Simulation summary

We ran HSE06 on wurtzite BeO (P63mc) (-3.6% uniaxial strain along [1-100], other dimensions held) and found that its theoretical energy gap is 9.89 eV. Experiment gives unstrained BeO (P63mc) a band gap of 10.6 eV.
We ran r2SCAN+D3(BJ) on C4H6N2S2Sn (Pmmn, #59) (at 2 gigapascals) (remark: doubtful) and found that its hole conductivity effective mass (directional harmonic mean) is 2.819 mₑ.
When HfZr2PtSe8 (P2/m, #10) is calculated with rev-vdW-DF2, the V/N is 23.8 Å³ per atom.
When RbPdF6 (R-3m, #166) is calculated with r²SCAN, the mean density of states in a window of roughly ±0.2 eV centred on EF is 1.301 states/eV per atom.
We ran LDA on CrCoF6 (R-3, #148) and found that its mean density of states in a window of roughly ±0.2 eV centred on EF is 0.807 states/eV per atom, its spin polarisation near the Fermi level is -100 % and its largest local spin magnetic moment μ_spin is 2.828 μB.
When Li2TeCl6 (P-31c, #163) is calculated with rev-vdW-DF2, the V/N is 23.4 Å³ per atom.
When InAsS2 (R-3m) is calculated with HSE06, the mean density of states in a window of roughly ±0.2 eV centred on EF is 0.159 states/eV per atom and the average Fermi velocity is 9.496 10⁵ m/s.
We ran SCAN0 on Ca2ZnNSb (P21/m, #11) (biaxially strained by +0.5% in the (100) plane) and found that its theoretical minimum direct energy gap is 2.261 eV.
We ran rVV10 on C8O4S2 (Pnnm, #58) and found that its formation energy per atom is -0.19 eV atom⁻¹.
We ran rVV10 on VSn3SSe7 (P3m1) and found that its formation energy per atom is -0.36 eV atom⁻¹.
When LaCrC2 (Amm2) (at 8 GPa) is calculated with PBEsol+SOC, the net magnetic moment μ is 0.28 μB per atom.
We ran r²SCAN on Sc2BiSb (P3m1, #156) (P3m1 ordering, 12% unlike pairs) and found that its mean density of states in a window of roughly ±0.4 eV centred on EF is 0.218 states/eV per atom and its ΔE relative to the P3m1 ordered structure (25% unlike pairs) is 0.368 meV atom⁻¹.